Simulation summary

compound, space group, system, method, remark, result
ZrPt5Sb, P4/mmm, "Ta substituting for Zr, 1 in 4", GGA-PBEsol, -, substitution energy 1.53 eV
Ga₅Al₃N₆P₂, "Cm, no. 8", "substitutional C on the P site (next to 3 Al and 1 Ga), 1 in 4", r²SCAN, -, N(E) within ~0.4 eV of EF 0.058 states/eV per atom
AlHfNbO₆, "P4₂nm, no. 102", "neutral Nb-on-Hf antisite defect, 36-atom cell, from the pure elements", LDA, doubtful: it includes the strain energy of another functional's geometry, energy of formation 2.89 eV
9R-BaRuO₃, -, "substitutional Pb on the Ru site (site 2 of 2), 1 in 6", GGA-PBEsol, -, N(E) within ~0.4 eV of EF 0.627 states/eV per atom
Zr₃Pt₂PdZn₃, "P31m, no. 157", "neutral B in an interstitial position, 27-atom cell", r²SCAN, -, N(E) within ~0.4 eV of EF 0.542 states/eV per atom
TiTaPt2Al4, Pmm2, "neutral Al vacancy (site 3 of 4), 32-atom cell", HSE, -, N(E) within ~0.4 eV of EF 0.530 states/eV per atom
MgCd2HgS4, Pm, "neutral H interstitial, 32-atom cell", r²SCAN, -, calculated largest spacing between adjacent energy levels near the Fermi level 1.411 eV; calculated gap between the highest occupied and lowest unoccupied levels 0.000 eV
Rb₂AgTaS₄, "Fddd, no. 70", -, HSE, -, calculated smallest valence-to-conduction band gap at the same k-point 3.550 eV